Computed values

## AlCrCu [I4mm]
r²SCAN results
remark: not the ground state; doubtful
density ρ: 6.392 g/cm³
mean nearest-neighbor separation: 2.553 Å
unit-cell edge length a: 2.553 Å
unit-cell parameter c: 11.36 Å
average distance from the Cu site to its 13 nearest neighbors: 2.672 Å

## Ca₂GeMg₂Si [Pmn2₁]
HSE06 results
density ρ: 2.756 g/cm³
mean nearest-neighbor separation: 2.864 Å

## Ac₂BiCs₂Li₄Sb₃ [Cm]
HSE06 results
density ρ: 5.364 g/cm³
mean nearest-neighbor separation: 3.098 Å
unit-cell edge length a: 21.67 Å
b: 4.866 Å
unit-cell parameter c: 8.424 Å
conventional unit-cell parameter β: 112.9 deg

## Ca6In2O [Fm-3m], +1% biaxial strain in the (110) plane
r²SCAN results
density ρ: 3.226 g/cm³
mean nearest-neighbor separation: 2.659 Å
shortest center-to-vertex distance in the Ca coordination polyhedron: 2.414 Å
maximum distance from Ca to its first-shell neighbors: 2.426 Å
lattice strain Δd/d0 of the (110) planes: -0.558 %

## ReO3-type F₃Sc, [110] axis strained uniaxially by -1%
PBEsol results
density ρ: 2.599 g/cm³
mean nearest-neighbor separation: 2.012 Å
shortest center-to-vertex distance in the Sc coordination polyhedron: 2.011 Å
maximum distance from Sc to its first-shell neighbors: 2.014 Å
⟨ε⊥⟩: 0.390 %
measured: unstrained F3Sc (Pm-3m): density 2.5 g/cm³

## Co₄CuIn₃ [P4/mmm]
r²SCAN results
density ρ: 9.327 g/cm³
mean nearest-neighbor separation: 2.592 Å
unit-cell edge length a: 3.109 Å
unit-cell parameter c: 11.86 Å
average distance from the Cu site to its 8 nearest neighbors: 2.502 Å

## PdSb [Cmcm]
PBEsol results
density ρ: 9.404 g/cm³
mean nearest-neighbor separation: 2.739 Å
unit-cell edge length a: 4.095 Å
b: 7.061 Å
unit-cell parameter c: 5.575 Å
average distance from the Sb site to its 6 nearest neighbors: 2.740 Å
measured: PdSb (sudburyite, P63/mmc): density 9.41 g/cm³ (calculated from X-ray cell)

## O₂Si [Pnma]
PBEsol results
density ρ: 2.827 g/cm³
mean nearest-neighbor separation: 1.656 Å
unit-cell edge length a: 5.247 Å
b: 3.540 Å
unit-cell parameter c: 7.601 Å
average distance from the Si site to its 5 nearest neighbors: 1.720 Å
measured: O2Si (amorphous, fused quartz glass): density 2.2 g/cm³ (293 K)

## Hg8SeTe7 [Fmm2]
r²SCAN results
density ρ: 7.688 g/cm³
mean nearest-neighbor separation: 2.799 Å
unit-cell edge length a: 9.234 Å
average distance from the Hg site to its 4 nearest neighbors: 2.828 Å

## NiGeO3 [R-3]
HSE06 results
density ρ: 6.202 g/cm³
mean nearest-neighbor separation: 1.890 Å
unit-cell edge length a: 4.921 Å
unit-cell parameter c: 13.74 Å
average distance from the Ge site to its 6 nearest neighbors: 1.901 Å

## AlCu₂FeO₄ [P312]
r²SCAN results
density ρ: 5.357 g/cm³
mean nearest-neighbor separation: 1.873 Å
unit-cell edge length a: 5.088 Å
unit-cell parameter c: 11.36 Å

## C6H5IN2 [P-1]
r2SCAN+D3(BJ) results
density ρ: 2.079 g/cm³
mean nearest-neighbor separation: 1.202 Å
unit-cell edge length a: 6.086 Å
b: 7.418 Å
unit-cell parameter c: 9.196 Å
d_avg (I site to first-shell neighbours): 2.377 Å